First-principles data

Formula, Symmetry, System, Method, Remark, Result
Mg₃Si₂, "P4/mbm, No. 127", "neutral vacant magnesium site (4-fold site), 40-atom host supercell, Si-rich regime", PET-OMAD-S (machine-learned potential), -, defect formation energy 0.99 eV
AuCu2InSn4, P-3m1, "Ni substituting for Cu, 1 in 8", HSE12, -, density of states within about 0.4 eV of the Fermi level 0.352 states/eV per atom
RuCuO4, Pnc2, "Sn substituting for Ru, 1 in 4", mBEEF, "doubtful: a missing or small moment may come from starting with too little spin, or none", density of states within about 0.4 eV of the Fermi level 0.559 states/eV per atom
TiPd₂Sb, "P4/mmm, No. 123", "germanium dopant on an antimony site, substitution level 1/8", DFT-r2SCAN, -, density of states within about 0.4 eV of the Fermi level 0.692 states/eV per atom
Ba₂SrTi₂O₇, "Cmmm, No. 65", -, BEEF-vdW, doubtful: it includes the strain energy of another functional's geometry, energy of mixing from Sr3Ti2O7 and Ba3Ti2O7 in the I4/mmm structure 7.041 meV/atom
RbFeO6I, P312, "(11-20) surface, 10.1 Å film", r2SCAN+rVV10, doubtful: the gap is so narrow that the bands may be crossed or inverted, calculated band gap 0.03 eV
CaMgAu4In2, R-3m, "(11-20) surface, 11.9 Å film", DFT-HSE06, -, work function 4.04 eV
In2Se, P63/mmc, "Pb substituting for In, 1 in 16", DFT-PBEsol, -, density of states within about 0.4 eV of the Fermi level 0.378 states/eV per atom
WIr2Rh, Amm2, -, DFT-HSE06, -, density of states within about 0.4 eV of the Fermi level 0.484 states/eV per atom
Zr₄BTe₄, "C2/m, No. 12", "(010)-oriented surface, film 3.7 angstroms in thickness", N12, -, density of states within about 0.2 eV of the Fermi level 0.730 states/eV per atom
Ba2FeNbO6, Fm-3m, -, CHGNet 0.3.0 (machine-learned potential), not the ground state, shear modulus (Hill average) 54.17 GPa; Young's modulus (Hill average) 142.7 GPa; elastic constant C11 181.7 GPa; elastic constant C12 103.8 GPa; elastic constant C44 67.61 GPa; Poisson's ratio (Hill average) 0.317
PtPd₆Au, "P4/mmm, No. 123", "nickel dopant on a platinum site, substitution level 1/4", r2SCAN+rVV10, -, density of states within about 0.4 eV of the Fermi level 1.200 states/eV per atom; spin polarisation near the Fermi level -32.62 %; net spin moment of the cell 10.76 μB; largest spin moment on one atom 1.221 μB
LuPdAl, P-62m, "(10-10) surface, 18.6 Å film", BEEF-vdW, doubtful: it includes the strain energy of another functional's geometry, surface energy 1.54 J/m²
CaSb₂O₄, "C2/m, No. 12", "freestanding sheet, 2L", DFT (LDA), -, electron affinity 2.54 eV
kesterite Cu₂ZnGeTe₄, -, "titanium dopant on a copper site (site 2 of 2), substitution level 1/8", DFT-HSE06, -, substitution energy 0.57 eV
AgCuIn₄, "Cccm, No. 66", "neutral antisite silver on the copper sublattice, 36-atom cell, μ_i = μ_i(pure element)", DFT-PBEsol, -, defect formation energy -0.12 eV
Mg₁₁AuZn₂Ga₂, "P1, No. 1", middle pair, DFT-PBEsol, "doubtful: the cell, or its vacuum, may be too small for this result", interaction energy of the pair (negative for attraction) -0.154 eV
Mg2SiO4, P-3m1, "Mn substituting for Si, 1 in 6", AM05, -, net spin moment of the cell 3 μB; largest spin moment on one atom 2.555 μB
β-W, -, "(110)-oriented surface, film 8.0 angstroms in thickness", HSE03, -, density of states within about 0.2 eV of the Fermi level 0.876 states/eV per atom
Ti₅Pt₅Ge₂Si₃, "Imm2, No. 44", -, SevenNet-l3i5 (machine-learned potential), -, bulk modulus 153 GPa
Zr₄GaPN₂, "P6̄m2, No. 187", "(112̄0)-oriented surface, film 8.3 angstroms in thickness", DFT-PBEsol, -, work function 3.18 eV
In₂GaAlSe₆, "C2/c, No. 15", -, HLE16, -, hole mass (harmonic mean over directions) 1.977 m_e
Hf₃Ti₂Se₈Te₂, "Cm, No. 8", -, r2SCAN+D3(BJ), -, mean spacing of the layers 6.372 Å
In4Al3P3As4, P1, -, DFT-PBEsol, -, calculated widest gap near the Fermi level 0.445 eV; calculated gap between filled and empty levels 0.445 eV